Calculated properties

m-hafnium dioxide, indium–vacancy defect pair (In_Hf–V_O), 3-fold Hf-coordinated O site, mean distance 2.08 Å, total magnetic moment 1 μB for q = 0 and 0 μB for q = -1 by HSE06 (remark: one charge is never the lowest (negative U); one vibration describes it poorly; such values missed their lab check) → mean number of phonons emitted (Huang–Rhys factor) on relaxing in charge state 0 from the charge -1 geometry 71, ħω_eff, charge state q = 0, along the 0/-1 configuration coordinate 17 meV, mean number of phonons emitted (Huang–Rhys factor) on relaxing in charge state -1 from the charge 0 geometry 74, ħω_eff, charge state q = -1, along the 0/-1 configuration coordinate 18 meV, photoluminescence linewidth at 0 K for recombination of a conduction-band electron with the defect in charge state 0 0.44 eV